{"compound": "Rh5Ga2Sb", "space_group": "Pbam", "method": "DFT-r2SCAN", "Fermi-level density of states g(EF) in the presence of SOC [per eV per atom]": 0.74}
{"compound": "Zn2Au4Mg", "space_group": "#139", "method": "DFT-r2SCAN", "Fermi-level density of states g(EF) in the presence of SOC [per eV per atom]": 0.27}